Crystal	Symmetry	Case	Method	on-site force constant of Ni along the softest direction [eV/Å²]	on-site force constant of Ni along the intermediate principal axis [eV/Å²]	Largest eigenvalue of the on-site force-constant matrix of Ni [eV/Å²]
bixbyite indium(III) oxide	Ia$\bar{3}$	interstitial Ni atom (Ni$_{\mathrm{i}}$), defect charge +2, spin magnetic moment 2 μ$_B$	DFT-PBEsol	9.7	9.9	9.9